Within r2SCAN+rVV10, HfZrBiSb (P-3m1) is found to have a resistivity × MFP, worst axis of 54.6 ×10⁻¹⁶ Ω m².
Na3Ce3PaS8 (R-3m) was studied in r2SCAN+rVV10, where its E above hull equals 41 meV atom⁻¹, its E_coh per atom equals 5.22 eV atom⁻¹, its density ρ equals 4.17 g/cm³ and its energy of formation including the spin-orbit interaction equals -2.021 eV atom⁻¹.
Within r2SCAN+rVV10, NiPt5Te12 (C2/m) is found to have a ΔH_f of -0.38 eV atom⁻¹.
Within r2SCAN+rVV10, CaSc4Sb5 (Immm) is found to have an interband ε_2 at 3 eV of 13 and an interband ε_2 at 5 eV of 7.6.
Within r2SCAN, Ni2PtCu (Cmmm) is found to have a volume of 12.1 Å³ per atom.
AgSn2Sb2 (C2/m) was studied in r2SCAN+rVV10, where its V_zz(Ag) equals -0.22 ×10²¹ V/m², its silver electric field gradient (EFG) asymmetry parameter equals 0.06, its V_zz(Sn) equals 4.07 ×10²¹ V/m², its tin electric field gradient (EFG) asymmetry parameter equals 0.04, its V_zz(Sb) equals 0.83 ×10²¹ V/m² and its antimony electric field gradient (EFG) asymmetry parameter equals 0.87.
CrFe4Rh (F-43m) was studied in r2SCAN, where its slope of ln(magnetic moment) vs. ln(volume) equals 0.70 and its bulk modulus (K) equals 162 GPa.
Within r2SCAN+U, CsMoF4 (P21/c) is found to have a valence-band separation E_v1 − E_v2 within the VBM spin channel of 0.00 eV.
Within r2SCAN+SOC, CsRe3Se4Br2 (P21/c) is found to have a valence-band spin-splitting energy of 0.00 meV, a linear-in-k valence-band spin-splitting parameter of 0.00 eV Å, a SOC-induced conduction-band spin splitting of 0.00 meV and a linear spin-splitting coefficient of the conduction band of 0.00 eV Å.
K2UZrO6 (Fm-3m) was studied in r2SCAN shifted to the HSE06 gap+SOC, where its lowest photon energy with direct absorption coefficient α_dir ≥ 10 μm⁻¹ equals 4.49 eV, its absorption coefficient at 589 nm from direct transitions equals 0.00 per μm and its ideal solar cell efficiency for a 0.5 μm thick absorber with direct absorption only equals 0.7 %.
Ti3C (Immm) was studied in r2SCAN, where its per-atom electron population of the occupied Ti(3d) states equals 2.8, its Ti 3d-band center vs. E_F (occupied states) equals -1.54 eV, its per-atom electron population of the occupied C(2p) states equals 3.4 and its C 2p-band center vs. E_F (occupied states) equals -3.55 eV.
Ca8Pt2In (C2/m) was studied in r2SCAN, where its elastic stiffness constant C44 equals 14.8 GPa, its elastic stiffness constant C55 equals 20.5 GPa, its elastic stiffness constant C66 equals 2.2 GPa, its elastic stiffness constant C15 equals -1.3 GPa, its elastic stiffness constant C25 equals -0.6 GPa and its elastic stiffness constant C35 equals -0.1 GPa.
Within r2SCAN, Ca3Ni4Ga2 (C2/m) is found to have an ω_p of 4.00 eV, an rms Fermi velocity ⟨v_F²⟩^(1/2) of 4.60 ×10⁵ m/s, an interconnect figure of merit ρλ of 15.2 ×10⁻¹⁶ Ω m², a plasma frequency along the direction where it is lowest of 2.22 eV, a maximum Drude plasma frequency of 5.67 eV and a ρλ along the most favorable axis of 8.46 ×10⁻¹⁶ Ω m².
Within r2SCAN, Sr2Ca(BO3)2 (C2/m) is found to have a mean Bader atomic volume of strontium of 16.5 Å^3, a mean Bader atomic volume of calcium of 11.1 Å^3, a mean Bader atomic volume of boron of 1.6 Å^3 and a mean Bader atomic volume of oxygen of 15.1 Å^3.
Within r2SCAN, Na2HAsO4 (P21) is found to have a mean Bader atomic volume of sodium of 8.7 Å^3, a mean Bader atomic volume of hydrogen of 1.3 Å^3, a mean Bader atomic volume of arsenic of 8.2 Å^3 and a mean Bader atomic volume of oxygen of 18.0 Å^3.
MgCoTeO6 (P-31c) was studied in r2SCAN+U, where its per-atom electron population of the occupied O(2p) states equals 5.0 and its barycentre of the filled part of the O 2p band referenced to the valence band edge E_v equals -2.70 eV.
Ba3YInS6 (R-3c) was studied in r2SCAN+rVV10, where its hole effective mass in the ab plane equals 1.8 m_0 and its hole effective mass along c equals 1.7 m_0.
Within r2SCAN, Tl6PuO12 (R-3) is found to have a net magnetic moment μ of 0.06 μB per atom.
Within r2SCAN, FeRhPtCu (F-43m) is found to have a mean Bader atomic volume of iron of 9.7 Å^3, a mean Bader atomic volume of rhodium of 15.4 Å^3, a mean Bader atomic volume of platinum of 18.0 Å^3 and a mean Bader atomic volume of copper of 10.2 Å^3.
Rb2Hg2SnBr8 (C2/m) was studied in r2SCAN+rVV10, where its ΔH_f equals -1.04 eV atom⁻¹.
Cs2LiTbCl6 (Fm-3m) was studied in r2SCAN+rVV10 shifted to the HSE06 gap (remark: 4f levels left out), where its n(0) equals 1.72, its ε_∞ equals 2.97, its real part of the complex refractive index at 589 nm equals 1.75, its Abbe number (ν_d) equals 45, its lowest photon energy with direct absorption coefficient α_dir ≥ 1 μm⁻¹ equals 6.53 eV and its calculated absorption onset relative to the band gap equals 0.16 eV.
Within r2SCAN+rVV10, Cd3Te2S (P3m1) is found to have an average electron effective mass of 0.12 m_0.
Ni3Rh3S8 (R-3m) was studied in r2SCAN, where its ω_p equals 1.86 eV, its rms Fermi velocity ⟨v_F²⟩^(1/2) equals 2.07 ×10⁵ m/s, its interconnect figure of merit ρλ equals 32.6 ×10⁻¹⁶ Ω m², its plasma frequency along the direction where it is lowest equals 1.81 eV, its maximum Drude plasma frequency equals 1.88 eV and its ρλ along the most favorable axis equals 31.4 ×10⁻¹⁶ Ω m².
Ba3CaNi (Pm-3m) was studied in r2SCAN, where its Ba 5d contribution to N(E_F) in states per eV per Ba atom equals 0.65, its Ca 3d contribution to N(E_F) in states per eV per Ca atom equals 0.52 and its Ni 3d contribution to N(E_F) in states per eV per Ni atom equals 0.12.